First-principles data

According to transition-state theory on PBEsol, a single W adatom on Cu(111) with a quarter monolayer of S (remark: not checked against measurements; the added element's arrangement is assumed; the prefactor is assumed, and may be tenfold off) has a Γ_hop per path in the easiest direction at 25 °C of 1.7e-18 s⁻¹, a Γ_hop per path in the easiest direction at 100 °C of 3e-12 s⁻¹, a Γ_hop per path in the easiest direction at 250 °C of 4.2e-05 s⁻¹ and a Γ_hop per path in the easiest direction at 400 °C of 0.41 s⁻¹.

At the transition-state theory on PBEsol with r²SCAN+rVV10's prefactor level, a single Au adatom on a 1-ML pseudomorphic Au film on Ru(0001) (remark: not checked against measurements; the added element's arrangement is assumed; only a scale, as the barrier is under 3 kT) shows a Γ_hop per path in the easiest direction at 100 °C of 5.6e+10 s⁻¹, a Γ_hop per path in the easiest direction at 250 °C of 1.3e+11 s⁻¹ and a Γ_hop per path in the easiest direction at 400 °C of 2.1e+11 s⁻¹.